* (001)-oriented orthorhombic CoLa₃ surface [Pnma], 16.2 Å slab: AM05 electronic DOS in a window of about ±0.2 eV centered on the Fermi energy 1.174 states/eV per atom